Calculated properties

Task: estimate the rev-vdW-DF2 result for PtPdSTe (R3m).
Answer: density of states N(E) averaged over approximately E$_{F}$ ± 0.2 eV 0.560 states/eV per atom and average Fermi velocity 5.540 10⁵ m/s

Task: estimate the r2SCAN result for fluorite-type cobalt disilicide (-3% equibiaxial strain in (001)).
Answer: density of states N(E) averaged over approximately E$_{F}$ ± 0.2 eV 0.324 states/eV per atom, average Fermi velocity 7.657 10⁵ m/s, strain-induced change in total energy 16.94 meV atom⁻¹ and average in-plane stress (tensile positive) -7.114 GPa

Q: What does PBE give for SrAgSi$_{3}$ (I4mm)?
A: The density of states N(E) averaged over approximately E$_{F}$ ± 0.2 eV is 0.234 states/eV per atom.

Task: estimate the LDA result for HfMoS$_{3}$Te (P3m1).
Answer: density of states N(E) averaged over approximately E$_{F}$ ± 0.2 eV 0.604 states/eV per atom

Q: What does PBE give for CsCl-type MgLa?
A: The density of states N(E) averaged over approximately E$_{F}$ ± 0.2 eV is 0.983 states/eV per atom and the average Fermi velocity is 3.838 10⁵ m/s.

Task: estimate the PBEsol result for NiAgCu$_{2}$ (P$\bar{3}$m1).
Answer: density of states N(E) averaged over approximately E$_{F}$ ± 0.2 eV 0.531 states/eV per atom, average Fermi velocity 5.387 10⁵ m/s, spin polarisation near the Fermi level -15.12 %, shear modulus (VRH average) 55.64 GPa, aggregate Young's modulus Y (VRH) 149.6 GPa and C$_{11}$ 252.2 GPa

Task: estimate the PBE result for MnSnS$_{3}$ (R3).
Answer: density of states N(E) averaged over approximately E$_{F}$ ± 0.2 eV 0.284 states/eV per atom, spin polarisation near the Fermi level -72.39 % and maximum local spin moment 3.933 μB

Task: estimate the PBE result for Co$_{2}$MoVP$_{4}$ (P$\bar{6}$m2) (+1.5% axial strain in the [0001] direction).
Answer: density of states N(E) averaged over approximately E$_{F}$ ± 0.2 eV 0.466 states/eV per atom, strain-induced change in total energy 2.303 meV atom⁻¹ and σ$_{uniaxial}$ (tensile > 0) 3.880 GPa